Computed values

compound  space group  case  functional  remark  CBM effective mass [m_0]
C14H8S2  P21/c  -  SCC-DFTB+LJ (tight binding)  doubtful  5.44
C18H16N4O2  P-1, #2  -  DFT-LDA  doubtful  5.36
K4ThSe4  C2/m, #12  -  HSE  -  0.47
LaHfSbO6  P312, #149  -  LAK  -  0.52
Hf2SnGeO8  Cmmm  -  SG4  -  0.34
CaTiPb2O6  P4mm, #99  (001) biaxial strain, ε = -0.75%  GGA-PBEsol  -  0.41
TlHF2  R-3m  -  GGA-PBEsol  -  0.59
beta-lithium nitride  -  sheared by +3% between the [11-20] and [1-100] axes  DFT-LDA  -  0.32